## Cs2AlH5 (P4/mmm)
DFT-r2SCAN results
directionally averaged hole effective mass (harmonic mean): 1.007 m0

## CoGa2 (P4/mmm)
r²SCAN+rVV10 results
DOS near EF (about ±0.2 eV): 0.503 states/eV per atom
⟨vF⟩: 5.612 10⁵ m/s
isotropically averaged Drude plasma energy: 5.989 eV
intraband plasma frequency ωp (E ∥ ab): 6.486 eV
intraband plasma energy for polarisation parallel to the c axis: 4.844 eV
directionally averaged resistivity–mean free path product: 9.255 10⁻¹⁶ Ω m²

## Ce3 Cr1 N1 (No. 221)
DFT-r2SCAN results
remark: doubtful
G_VRH: 28.51 GPa
Young's modulus E in the Hill approximation: 64.70 GPa
elastic stiffness c11: 66.90 GPa
elastic stiffness c12: 10.86 GPa
elastic stiffness c44: 28.83 GPa
VRH Poisson's ratio: 0.135

## B3 N2 P1 (No. 119), (110) biaxial strain, ε = -1.5%
DFT (LDA) results
theoretical band gap: 1.13 eV

## Ge2 In1 S4 Sc1 Se1 (No. 8)
DFT-r2SCAN results
conduction-band effective mass: 0.63 m0

## Ag1 Cu3 Pd2 (No. 123)
DFT-PBEsol results
theoretical band gap: 0.00 eV

## Al2 Mn5 (No. 12), at 6 gigapascals
DFT-r2SCAN results
lowest q = 0 optical phonon frequency ν_opt (minus sign if imaginary): 200.7 cm⁻¹

## AuCuAg (P3m1)
vdW-DF-cx results
DOS near EF (about ±0.2 eV): 0.279 states/eV per atom

## Al2 Ga3 In1 N6 (No. 115)
DFT-PBEsol results
bulk modulus B: 182 GPa

## Zn4CuGaAs (P4/mmm)
DFT-PBEsol results
lowest q = 0 optical phonon frequency ν_opt (minus sign if imaginary): 71.50 cm⁻¹

## ordered Ta0.5Nb0.5Al2 (No. 216), with the lattice vectors of ZrNbAl4
DFT-PBEsol results
electron-phonon coupling parameter: 0.866
average distance an electron travels between collisions at 300 K: 2.704 nm

## Al1 B1 N2 (No. 26), (001) biaxial strain, ε = -0.5%
DFT-PBEsol results
volume: 8.0 Å3/atom

## Ac2SeSBr2 (P-4m2), +1.5% biaxial strain in the (001) plane
HSE12 results
theoretical lowest direct bandgap: 4.434 eV

## 1T-niobium ditelluride, at 0.5 gigapascals
LDA (VWN) results
DOS near EF (about ±0.2 eV): 0.684 states/eV per atom
⟨vF⟩: 4.284 10⁵ m/s

## arsenic (No. 12)
r²SCAN+D3(BJ) results
mean distance d_avg of the 3 nearest atoms from the As site: 2.513 Å

## ordered Sc0.75In0.25N (No. 221), at 1.5 gigapascals
DFT-r2SCAN results
lowest q = 0 optical phonon frequency ν_opt (minus sign if imaginary): 166.3 cm⁻¹
Tr(κL)/3 at 300 K: 21.77 W/m·K
directionally averaged lattice thermal conductivity at 300 K without isotope scattering: 21.80 W/m·K